## amorphous In-Ga-Zn oxide (In:Ga:Zn = 5:1:6), O atom (bonded to 3 In; to 4 In without the defect; 3.22 Å from the defect) at an O vacancy holding one H (charge +1; as H on metal; the missing O was bonded to 1 In, 1 Ga and 1 Zn; nearest metals Ga at 1.8 Å, Zn at 2.0 Å, In at 2.5 Å, Zn at 3.3 Å and In at 3.8 Å)
DFT (r2SCAN) results
remark: not checked against measurements; a learned potential made the glass; without the cell's charged background, about 0.2 eV higher per unit of positive charge; with the core hole its sign may differ
initial-state O 1s binding-energy shift (relative to its element's mean in the defect-free film): -0.15 eV
initial-state O 1s binding-energy shift (relative to the same atom without the defect): 0.02 eV

## a-InGaZnO4 at a low density of 5.24 g/cm³, O atom (bonded to 1 In and 2 Ga; 2.76 Å from the defect) at an O vacancy holding one H (charge +1; as H on metal; the missing O was bonded to 2 Ga and 1 Zn; nearest metals Ga at 1.9 Å, Zn at 2.7 Å, Ga at 3.1 Å, Zn at 3.2 Å and Ga at 3.3 Å)
DFT (r2SCAN) results
remark: not checked against measurements; a learned potential made the glass; without the cell's charged background, about 0.2 eV higher per unit of positive charge; with the core hole its sign may differ
initial-state O 1s binding-energy shift (relative to its element's mean in the defect-free film): 0.41 eV
initial-state O 1s binding-energy shift (relative to the same atom without the defect): 0.13 eV

## In2O3 in the amorphous phase, O atom (bonded to 4 In; 3.62 Å from the defect) at interstitial H (charge +1; as a hydroxyl; nearest metals In at 2.6 Å, In at 2.6 Å, In at 2.8 Å, In at 2.8 Å and In at 3.5 Å)
DFT (r2SCAN) results
remark: not checked against measurements; a learned potential made the glass; without the cell's charged background, about 0.2 eV higher per unit of positive charge; with the core hole its sign may differ
initial-state O 1s binding-energy shift (relative to its element's mean in the defect-free film): 0.29 eV
initial-state O 1s binding-energy shift (relative to the same atom without the defect): 0.07 eV

## amorphous In-Ga-Zn-O (In:Ga:Zn = 2:2:1), O atom (bonded to 2 In, 1 Ga and 1 Zn; 3.61 Å from the defect) at interstitial H (charge -1; as a hydroxyl; nearest metals Ga at 2.4 Å, In at 2.6 Å, In at 2.6 Å, In at 2.6 Å and In at 2.9 Å)
DFT (r2SCAN) results
remark: not checked against measurements; a learned potential made the glass; it may ionize in a larger cell; metals trap two of the electrons, and in HSE06 such forms are almost never as stable as charge +1; without the cell's charged background, about 0.2 eV higher per unit of positive charge; with the core hole its sign may differ
initial-state O 1s binding-energy shift (relative to its element's mean in the defect-free film): 0.04 eV
initial-state O 1s binding-energy shift (relative to the same atom without the defect): 0.02 eV

## amorphous indium-zinc oxide (1:3 In:Zn), O atom (bonded to 4 Zn; 3.58 Å from the defect) at interstitial H (charge +1; as a hydroxyl; nearest metals Zn at 2.5 Å, Zn at 2.5 Å, Zn at 2.5 Å, Zn at 2.6 Å and Zn at 2.7 Å)
DFT (r2SCAN) results
remark: not checked against measurements; a learned potential made the glass; without the cell's charged background, about 0.2 eV higher per unit of positive charge; with the core hole its sign may differ
initial-state O 1s binding-energy shift (relative to its element's mean in the defect-free film): 0.13 eV
initial-state O 1s binding-energy shift (relative to the same atom without the defect): 0.06 eV

## amorphous In-Ga-Zn-O (In:Ga:Zn = 1:3:6), O atom (bonded to 1 In, 1 Ga and 1 Zn; 3.27 Å from the defect) at an O vacancy holding two H (charge +2; as one H on metal and a hydroxyl; the missing O was bonded to 1 In, 1 Ga and 1 Zn; nearest metals Ga at 2.1 Å, Zn at 2.5 Å, In at 2.7 Å, Zn at 3.3 Å and Ga at 3.5 Å)
DFT (r2SCAN) results
remark: not checked against measurements; a learned potential made the glass; without the cell's charged background, about 0.2 eV higher per unit of positive charge; with the core hole its sign may differ
initial-state O 1s binding-energy shift (relative to its element's mean in the defect-free film): -0.30 eV
initial-state O 1s binding-energy shift (relative to the same atom without the defect): -0.05 eV

## amorphous In-Ga-Zn-O (In:Ga:Zn = 4:1:1), O atom (bonded to 1 In and 2 Ga; 3.46 Å from the defect) at an O vacancy (charge +2; the missing O was bonded to 3 In and 1 Zn; nearest metals In at 2.3 Å, In at 2.4 Å, In at 2.4 Å, Zn at 2.7 Å and Ga at 3.6 Å)
DFT (r2SCAN) results
remark: not checked against measurements; a learned potential made the glass; includes a lasting rearrangement of the glass; without the cell's charged background, about 0.2 eV higher per unit of positive charge; with the core hole its sign may differ
initial-state O 1s binding-energy shift (relative to its element's mean in the defect-free film): -0.20 eV
initial-state O 1s binding-energy shift (relative to the same atom without the defect): 0.13 eV

## amorphous In-Ga-Zn oxide (In:Ga:Zn = 1:3:2), O atom (bonded to 1 In, 1 Ga and 1 Zn; 3.63 Å from the defect) at an O vacancy holding one H (charge +1; as H on metal; the missing O was bonded to 3 Ga and 1 Zn; nearest metals Ga at 1.8 Å, Ga at 2.2 Å, Ga at 2.3 Å, Zn at 2.3 Å and Ga at 2.9 Å)
DFT (r2SCAN) results
remark: not checked against measurements; a learned potential made the glass; without the cell's charged background, about 0.2 eV higher per unit of positive charge; with the core hole its sign may differ
initial-state O 1s binding-energy shift (relative to its element's mean in the defect-free film): -0.44 eV
initial-state O 1s binding-energy shift (relative to the same atom without the defect): 0.13 eV

## amorphous In-Ga-Zn-O (In:Ga:Zn = 1:2:1), O atom (bonded to 3 Ga; 3.73 Å from the defect) at interstitial H (charge -1; as a hydroxyl; nearest metals Ga at 2.3 Å, In at 2.4 Å, Ga at 2.6 Å, Zn at 2.6 Å and In at 2.6 Å)
DFT (r2SCAN) results
remark: not checked against measurements; a learned potential made the glass; metals trap two of the electrons, and in HSE06 such forms are almost never as stable as charge +1; includes a lasting rearrangement of the glass; without the cell's charged background, about 0.2 eV higher per unit of positive charge; with the core hole its sign may differ
initial-state O 1s binding-energy shift (relative to its element's mean in the defect-free film): -0.38 eV
initial-state O 1s binding-energy shift (relative to the same atom without the defect): -0.50 eV

## amorphous indium-zinc oxide (1:1 In:Zn), O atom (bonded to 3 In; 2.57 Å from the defect) at an O vacancy (charge 0; the missing O was bonded to 4 In; nearest metals In at 1.7 Å, In at 2.2 Å, In at 2.3 Å, In at 2.6 Å and Zn at 3.1 Å)
DFT (r2SCAN) results
remark: not checked against measurements; a learned potential made the glass; includes a lasting rearrangement of the glass; with the core hole its sign may differ
initial-state O 1s binding-energy shift (relative to its element's mean in the defect-free film): -0.31 eV
initial-state O 1s binding-energy shift (relative to the same atom without the defect): -0.07 eV